Calculated properties

Task: estimate the r2SCAN+rVV10 result for a surface Ru atom (bonded to 9 Ru, and to F of the adsorbate; 1.2 Å below the adsorbate-free surface's top heavy atom) beside intact adsorbed CH3F on Ru(0001) with a quarter monolayer of atomic oxygen adsorbed at hcp hollows in a (2×2) arrangement (surface coverage 0.99 nm⁻²).
Answer: shortest Ru–Ru bond length 2.57 Å, longest Ru-Ru bond distance 2.71 Å and Ru–F(ads) bond length 2.33 Å